{"compound": "Ge1 O6 Si1 Sn2", "space_group": "R3, No. 146", "method": "rVV10", "wavenumber of the lowest-lying optical phonon at the Brillouin zone centre (negative if imaginary) [cm^-1]": 113.2}
{"compound": "Ca1 F6 He2 Ti1", "space_group": "Fm-3m, No. 225", "method": "PBEsol", "formation energy [eV atom⁻¹]": -2.92}
{"compound": "Co1 Pt1 Si1", "space_group": "P4/nmm, No. 129", "method": "HSE06", "calculated band gap [eV]": 0.00}
{"compound": "Co1 Sc4", "space_group": "I4/m, No. 87", "method": "HSE06", "mean atomic volume [Å^3/atom]": 20.9}
{"compound": "Mg2SCl2", "space_group": "R-3m", "method": "r2SCAN+D4", "conduction-band effective mass [m_e]": 0.53}
{"compound": "Cl6 Cs2 Li1 Tl1", "space_group": "Fm-3m, No. 225", "system": "+1% (001) biaxial strain", "method": "LDA", "calculated band gap [eV]": 1.43}
{"compound": "Sr3STe2", "space_group": "I4/mmm", "method": "PBEsol", "remark": "without LO-TO splitting", "maximum zone-center phonon frequency (no LO-TO splitting) [cm^-1]": 211}
{"compound": "Hf2 N1 Zr1", "space_group": "Cmmm, No. 65", "system": "uniaxial strain ∥ [010]: +2.4%, transverse dimensions constant", "method": "MACE-MPA-0 (machine-learned potential)", "energy relative to the unstrained structure [meV/atom]": 7.302, "σ (uniaxial, tension positive) [GPa]": 5.435}